Simulation summary

With r2SCAN, we obtain for orthorhombic ordered ZnS0.6Se0.4(100) surface (Imm2) (7.7-Å-thick slab) an ionization energy of 6.2 eV.
With rev-vdW-DF2, we obtain for a 2D form of monoclinic WO2F2 (Cc) (2-layer) an ionization energy of 9.0 eV.
Calculations on tetragonal InNa4Br5(110) surface (I4/m) (13.5-Å-thick slab) with HSE06 yield an ionization energy of 4.9 eV.
Calculations on the (010) surface of CsSnF3 (Pnma) (6.8 Å film) with LDA yield an ionization energy of 4.7 eV.